formula, system, functional, remark, result
Th diffusion along the coincidence interface of Ir(111) with bcc Ta(110), "6:5 coincidence cell, rotation angle 19.5°, Ta strained by 0.8% and -1.3%", DFT-r2SCAN, this method missed its lab check; an idealized interface; may depend on the cell's width, "total activation energy for diffusion along [1̄01] 2.38 eV; total activation energy for diffusion along [12̄1] 2.38 eV; change in diffusion activation energy from bulk to boundary (direction of lowest activation energy) -0.62 eV; lowest grain-boundary diffusion activation energy relative to bulk, including the segregation energy -1.39 eV"
grain-boundary diffusion of Sn along the Σ11 (113)[11̄0] symmetric tilt boundary of fcc Rh, -, DFT-PBEsol, the same calculation in r2SCAN missed its lab check, "total activation energy for diffusion along [11̄0] 2.56 eV; total activation energy for diffusion along [332̄] 3.39 eV; change in diffusion activation energy from bulk to boundary (direction of lowest activation energy) -1.19 eV; lowest grain-boundary diffusion activation energy relative to bulk, including the segregation energy -1.51 eV"